With DFT (r2SCAN), we obtain for monoclinic Ca4Cu2S3O3 (C2) (remark: doubtful: the cell and its end members may not have kept one structure) an enthalpy of mixing ΔH_mix from the Immm end members Ca2CuO3 and Ca2CuS3 of 90.47 meV/atom.